When AgCuSn in I4/mmm is calculated with GGA-PBE, the atomic volume is 19.0 A^3/atom. We ran GGA-PBEsol on MnPSbTi in No. 156 (P = 2 GPa) and found that its atomic volume is 16.3 A^3/atom. We ran rSCAN on ScMg2Se3F in P-6m2 (-1.5% biaxial strain in the (0001) plane) and found that its atomic volume is 17.9 A^3/atom. When B3Fe2Ni in No. 63 (-4.5% equibiaxial strain in (001)) is calculated with MACE-MPA-0 (machine-learned potential), the atomic volume is 7.6 A^3/atom.